First-principles data

(100) CsAuClF2 surface (space group C2/m), 9.4 Å slab | SCAN+rVV10 (remark: doubtful: it includes the strain energy of another functional's geometry) | E_surf: 0.3 J/m2
(11-20) CaPtAs surface (space group P-6m2), 6.3 Å slab | MACE-MPA-0 (machine-learned potential) | E_surf: 1.0 J/m2
(11-20) HfTaCN surface (space group P3m1), 9.3 Å slab | DFT (PBEsol) | E_surf: 3.4 J/m2
KSeO4F (space group P-1) | r²SCAN0 | computed Eg: 6.5 eV
RuIrS4 (space group P21/c) | revTPSS (remark: doubtful: it includes the strain energy of another functional's geometry) | mixing energy relative to IrS2 and RuS2 in the Pa-3 structure: 8.680 meV per atom
CoCu6 (space group R-3m), (10-11) surface, 10.8 Å film | BEEF-vdW | net magnetization: 0.2 μ_B/atom
Te2SeSO8 (space group Cm) | MS2 | hole effective mass mh* harmonically averaged over directions: 3.502 m₀
LaGaN2 (space group P3121) | HSE06 hybrid DFT | E_f: -1.0 eV atom⁻¹
VTe5 (space group Cmcm), two-dimensional crystal, 1 layer thick | r²SCAN+D3(BJ) | average nearest-neighbor distance: 2.773 Å | separation of the outermost nuclei along the surface normal: 4.963 Å | a-axis lattice constant: 3.901 Å | lattice constant b: 13.56 Å
TaGaOCl4 (space group C2), two-dimensional crystal, 3L | TM | computed smallest valence-to-conduction band gap at the same k-point: 2.316 eV
In2Ga3P3S3 (space group Pmm2) | r2SCAN meta-GGA | atomic volume: 23 Å^3/atom
(101) Zr4Cu3 surface (space group I4/mmm), 12.7 Å slab | DFT-LDA (remark: doubtful: it includes the strain energy of another functional's geometry) | E_surf: 2.2 J/m2
Ag2CuSbS4 (space group I-42m), point defect Se_{S}, 1 out of 16 | DFT-LDA (remark: doubtful: the average over energy may be far from the value at the Fermi level itself, and can even change the other way) | electronic density of states near the Fermi level (within about 0.4 eV): 0.250 states/eV per atom
Ni4Zn3Ge (space group Fmmm) | PET-OMat-S (machine-learned potential) | atomic volume: 12 Å^3/atom
KLiMgO2 (space group C2/m), neutral point defect Vac_{Mg}, 30-atom simulation cell | PBEsol+SOC | total magnetization of the cell: 1.999 μ_B | max. atomic spin moment ms: 0.444 μ_B | largest single-atom μ_orb (magnitude): 0.006 μ_B
(110) BaScAuS3 surface (space group Cmcm), 11.3 Å slab | DFT (PBEsol) | computed Eg: 1.4 eV
B3Si (space group C2/m), zinc-on-boron substitution (site 4 of 4), 1/48 substitution | r2SCAN meta-GGA | total magnetization of the cell: 1 μ_B | max. atomic spin moment ms: 0.167 μ_B
(10-10) Ti5Co surface (space group P63/mmc), 4.7 Å slab | HSE06 hybrid DFT | computed Eg: 0.0 eV
CsNaPH (space group P3m1), point defect Ca_{Na}, 1 out of 9 | HSE06 hybrid DFT (remark: doubtful: the result may have an error that comes from the set-up or the analysis) | max. atomic spin moment ms: 0.050 μ_B
(110) ScHfZn2 surface (space group P4/mmm), 9.2 Å slab | r²SCAN+SOC (remark: doubtful: it includes the strain energy of another functional's geometry) | E_surf: 1.6 J/m2
Ti2WMn3 (space group P4/mmm) | SevenNet-l3i5 (machine-learned potential) | second-order elastic constant C44: 71.98 GPa | ν (Hill average): 0.388
Zn6S5Se (space group C222), neutral point defect Vac_{S} (site 3 of 3), 24-atom simulation cell, with respect to the elemental phases | HSE06 hybrid DFT | formation energy E_f: 3.9 eV
BaSr3Rh4Co4Sn8 (space group I4mm) | DFT (PBEsol) | E_f: -0.4 eV atom⁻¹
(110) Fe2NiP surface (space group I-4), 12.5 Å slab | PET-OMat-S (machine-learned potential) | E_surf: 1.5 J/m2